r²SCAN+D3(BJ)-ATM predicts that AgSnBi (I4mm) has a formation energy of 0.16 eV/atom. PET-OMat-S (machine-learned potential) predicts that Ti3MoWRh (I4/mmm) has a formation energy of -0.30 eV/atom.